First-principles data

reactant complex of the gas-phase protolysis Pt(CH3)2(cod) + CH3CH2OH → Pt(CH3CH2O)(CH3)(cod) + CH4, singlet; cod: 1,5-cyclooctadiene by ωB97X-D3(BJ) -> r(H–C) for the bond made in the reaction 2.81 Å, H-C MBO (bond formed on reaction) 0.00
adsorbate-free Ru(0001), band of the skeletal bend at C bonded to O and W (mixed with the skeletal bend at C bonded to O, two Ru and W; skeletal bend at W bonded to five C and four Ru; the lower in wavenumber of 2 such; 2 modes per cell) at the reacting site after the step W(CO)6 → W(CO)5* + CO*, simulation cell of 1.0 nm² by r2SCAN+rVV10 (remark: such values missed their lab check in r2SCAN+rVV10; the product may have lower forms) -> mean harmonic wavenumber weighted by IR intensity 369 cm-1
α-AlF3(01-12) with one added AlF3 unit, ligand transfer F* + NbCl5 → Cl* + NbFCl4, which hands Cl to the added Al atom (originally bonded to 5 F), 1.92 nm² cell by r2SCAN+rVV10 (remark: this method missed its lab check on barriers; a higher saddle may lie on the way; a lower path may exist; a more strongly bound state lies off this path; the barrier may be largely the molecule's release from another site) -> overall energy barrier, desorption included (largest energy rise from any state to any later state) 1.88 eV
W2C [P-31m], Sn on C's site, the lowest of the inequivalent sites, rich limits set by the pure elements or spontaneous vacancies, ignoring other compounds by optB86b-vdW on r2SCAN geometries (remark: not checked against measurements) -> defect formation energy of dissolved Sn, W-rich chemical potentials, bulk Sn reference 7.12 eV, defect formation energy of dissolved Sn, C-rich chemical potentials, bulk Sn reference 7.28 eV
m-Hf0.5Zr0.5O2 (001) slab in vacuum (P21/c, 6 cation layers), Hf and Zr in alternate planes, 2×1 cell, bare, doped with 1 La for Hf and 1 interstitial H per 53 Å² cell, dopants in the outermost cation layer at the face with the lower vacuum level before doping by r2SCAN+rVV10 (remark: not checked against measurements) -> dissolution energy of hexagonal La2O3 together with H2O (displaced host cations form monoclinic HfO2) -2.400 eV per La, vacuum-level offset relative to its undoped value (high-E_vac face minus low-E_vac face, labelled prior to doping) 0.55 eV
In-Ga-O in the amorphous phase (In:Ga at. ratio 2:1), In atom (bonded to 5 O; 3.56 Å from the defect) at interstitial H (charge -1; as H on metal; nearest metals In at 1.8 Å, In at 2.3 Å, Ga at 2.5 Å, In at 3.2 Å and Ga at 3.5 Å) by r2SCAN (remark: not checked against measurements; a learned potential made the glass; usually not the lowest form at this charge; without the cell's charged background, about 0.2 eV higher per unit of positive charge; with the core hole its sign may differ) -> initial-state indium 1s core-electron binding energy minus its mean value in the film without defects -0.04 eV, In 1s BE shift (initial state only, same atom, defective minus pristine) -0.08 eV
Ga-terminated GaAs(001)/Al2O3 heterostructure, O atom (bonded to 1 Al at 1.76 Å, 1 Ga at 1.85 Å and 1 Mg at 1.99 Å; bonded to the added Mg; 0.5 Å into the amorphous Al2O3 from the interface) at a Ga dangling bond (backed by two As and one O) with Mg in place of the Ga (charge 0; at the interface) in a stack by r2SCAN ΔSCF on HSE06 geometries (remark: atoms' shifts narrowly missed their lab check; one small model of the interface; includes a wider rearrangement of the stack; atoms move off their sites; the defect has rebonded away from its first site) -> EB(O 1s, with defect) − EB(O 1s, same atom without defect) -0.05 eV
gaseous SiCl2(PMe3), name: dichloro(trimethylphosphine)silicon by G0W0@ωB97X-D3(BJ)//ωB97X-D3(BJ) -> EB of occupied level 1 (numbered from the HOMO, degenerate levels grouped) 7.9 eV, EB of occupied level 2 (numbered from the HOMO, degenerate levels grouped) 10.3 eV, EB of occupied level 3 (numbered from the HOMO, degenerate levels grouped) 10.6 eV, EB of occupied level 4 (numbered from the HOMO, degenerate levels grouped) 11.0 eV, EB of occupied level 5 (numbered from the HOMO, degenerate levels grouped) 11.7 eV, EB of occupied level 6 (numbered from the HOMO, degenerate levels grouped) 12.2 eV
wurtzite AlN, Si substitutional on Al neighboring an Al vacancy (Si_Al–V_Al), charge 0, spin 1, about C1 symmetry, nucleus: Al with 4 N at 1.87 to 1.90 Å, 1.87 Å from the atom with the most spin by PBEsol on HSE06 geometries -> aluminum-27 nuclear quadrupole coupling eQV_zz/h 3.03 MHz, Voronoi spin population of the atom 0.001 electrons
TiAl [P4/mmm], diffusion of interstitial Cl, 3D migration, highest saddle point, Cl with 3 Al + 3 Ti neighbours, host Al and Ti atoms relaxed off-site by r2SCAN (remark: run without spin, though r2SCAN would give the crystal moments) -> nearest Cl–Al separation 2.11 Å, nearest Cl–Ti separation 2.14 Å, off-center displacement of Cl from the vacancy at the nearest ideal Al site 1.42 Å, separation between the chlorine atom and the closest vacant titanium lattice site 1.4 Å, chlorine hopping distance 1.77 Å
interstitial H near the interface of amorphous La2O3 on amorphous SiO2, 4.2 Å into the amorphous SiO2 from interface 1, bonded to 1 O at charge +1, bonded to 1 Si at charge -1 by HISS (remark: one site in one model; shallow levels aren't counted; its depth differs with its charge) -> equilibrium trap charge state with EF at Ev of a-La2O3 1 e, q(EF = E_CBM), a-La2O3 -1 e
rutile SnO2, Al substitutional on Sn neighboring a F substitutional on O (Al_Sn–F_O), charge +1, spin 1/2, about Cs symmetry, nucleus: Al with 5 O at 1.85 to 2.04 Å, part of the defect, 2.04 Å from the atom with the most spin by r2SCAN on HSE06 geometries -> aluminum-27 nuclear quadrupole coupling eQV_zz/h 7.39 MHz, Voronoi spin population of the atom -0.009 electrons
hexagonal La2O3 [P-3m1], Mn substitutional on La (Mn_La), charge +2, spin 1, about C3v symmetry, nucleus: O with 1 Mn at 1.73 Å and 3 La at 2.46 Å, 1.73 Å from the atom with the most spin by r2SCAN on HSE06 geometries (remark: in a test radical the isotropic part was over 25% off the all-electron value) -> ¹⁷O A_iso -5.92 MHz, anisotropic part b of the ¹⁷O hyperfine interaction (A∥ = a_iso + 2b) 6.16 MHz
zircon-type ZrSiO4, Pd in an interstitial position (Pd_i), chemical potentials referenced to the elemental phases by HSE06 (remark: a lower state may be missing; a hybrid suits this metal reservoir poorly; not checked against measurements) -> defect formation energy at the valence band maximum (q = 0) 5.01 eV, defect formation energy at the valence band maximum (q = -2) 15.92 eV, defect formation energy at the valence band maximum (q = -3) 22.38 eV
Ga-Zn-O in the amorphous phase (Ga:Zn at. ratio 2:1), O atom (neighbours Ga at 1.83 Å (which has 4 O), Ga at 1.85 Å (4 O), Zn at 1.97 Å (4 O)), non-defective cell, melt-quench realization 5, spectrum broadened by 1 eV, photon energies calibrated using the experimental ZnO peak by r2SCAN with a full core hole (remark: not checked against measurements; a learned potential made the glass) -> cross section at the 1st of 3 maxima in the O K-edge NEXAFS spectrum 1.09 Mb, oxygen K-edge photoabsorption cross section at peak 2 of 3 1.12 Mb, O K-edge absorption cross section at the 3rd of 3 peaks 0.37 Mb
Al2O3 on Si(001), Si dangling bond (backed by two Si and one O) (charge 0; spin moment 1 μB; 0.6 Å into the Si from the interface; nearest its centre are Si at 0.0 Å, O at 1.7 Å and Si at 2.3 Å) in a stack by PBEsol on HSE06 geometries (remark: atoms' shifts narrowly missed their lab check; one small model of the interface) -> defect-induced Si 2p BE shift in the initial-state approximation (one atom, 0.0 Å from the defect center) 0.29 eV, defect-induced O 1s BE shift in the initial-state approximation (one atom, 1.7 Å from the defect center) 0.10 eV, change in Si 2p binding energy on introducing the defect (initial-state model, single atom, lower in value of 2 kinds of site 2.3 Å from the defect centre) 0.07 eV, defect-induced initial-state Si 2p binding-energy shift for one atom 2.3 Å from the defect center (higher-valued of 2 site types at that distance) 0.14 eV, defect-induced Si 2p BE shift in the initial-state approximation (one atom, 3.2 Å from the defect center) 0.02 eV, defect-induced O 1s BE shift in the initial-state approximation (one atom, 3.2 Å from the defect center) 0.04 eV
interstitial H near the interface of amorphous HfO2 on amorphous SiO2, 0.8 Å into the amorphous HfO2 from interface 1, bonded to 1 O at charge +1, bonded to 2 Hf at charge -1 by HISS (remark: one site in one model; the same calculation in HSE06 missed its lab check) -> (+1/-1) charge transition level above the VBM of amorphous HfO2 4.25 eV
an N vacancy near the interface of HfO2 on GaN(0001), 0.9 Å into the GaN from interface 2, the N face, (000-1), of GaN against HfO2, at a site bonded to 3 Ga + 1 Hf by HSE06 (remark: one site in one model) -> spin-only total magnetic moment of the supercell, charge state 0 1 μB, d(Ga–Ga), shortest across the vacancy in the 0 charge state 2.81 Å, largest Hirshfeld atomic magnetic moment, on Ga, in charge state 0 0.20 μB
cluster of 6 Mn atoms on freestanding single-layer MoS2 with one S vacancy per 16 top-layer S sites, adsorbed without reacting with the surface by rev-vdW-DF2 (remark: the same calculation in r2SCAN+rVV10 missed its lab check; its magnetic state differs between methods; the flat form isn't level) -> ΔE(upright or heaped − flat-lying) -1.04 eV
aqueous acid attack by H3O⁺ on cluster-modeled WO3 (WO2(OH)-OWO2OH) with hydrolytic W-O bond rupture, hydrolysis reaction, 6 additional explicit waters, etchant concentration 1 mol/L by LC-ωPBE-D3(BJ)/SMD//B3LYP-D4 (remark: this method missed its lab check; includes the metal's uptake of water; the metal may hold too few waters; forms with a further bridge, which can be much lower, were left out) -> relative Gibbs energy of the pre-reactive complex (25 °C, separated reactants as zero) -55.0 kJ/mol, ΔGTS relative to the free reactants for W–O bond scission at 25 °C -2.4 kJ/mol, free energy of the product complex with respect to the isolated reactants at 25 °C -24.3 kJ/mol
monoclinic ZrO2 [P21/c], Ca on Zr's site next to Ti on Zr's site, in its lowest form at each charge by r2SCAN (remark: the pair may not be bound; not checked against measurements) -> triple acceptor level (3-/2-) above Ev 3.88 eV, linear pressure coefficient of ε(-2/-3) − E_VBM 20 meV/GPa, pressure coefficient of the (-2/-3) transition level relative to the conduction band, as depth below the CBM -20 meV/GPa
Ga-Zn-O in the amorphous phase (Ga:Zn at. ratio 1:5), O atom (bonded to 1 Ga and 3 Zn at 1.84 to 2.11 Å), defect-free, melt-quenched sample 3 by LAK on r2SCAN geometries (remark: such values missed their lab check; a learned potential made the glass) -> ¹⁷O quadrupole coupling constant (C_Q) 2.17 MHz
gaseous MoO2Cl2(thf), name: dichlorodioxo(tetrahydrofuran)molybdenum by G0W0@ωB97X-D3(BJ)//ωB97X-D3(BJ) (remark: not checked against measurements) -> EB of occupied level 25 (numbered from the HOMO, degenerate levels grouped) 25.4 eV, EB of occupied level 26 (numbered from the HOMO, degenerate levels grouped) 28.4 eV, EB of occupied level 27 (numbered from the HOMO, degenerate levels grouped) 33.0 eV
cubic Dy2O3, Pd on Dy's site, on the 8a site with 6 O neighbours at a mean 2.28 Å by r2SCAN with HSE06 band edges -> ZPL energy for electron capture by the 0 charge state 2.78 eV, relaxation energy E_rel (electron capture, initial charge 0) 1.31 eV, average phonon energy ⟨ħω⟩ for electron trapping at a defect of charge 0 58 meV, S (Huang–Rhys, lower bound) for e⁻ capture at q = 0 22.5, classical NMP barrier (e⁻ capture, initial charge state 0) 0.41 eV, emission FWHM at room temperature for electron capture in charge state 0 0.72 eV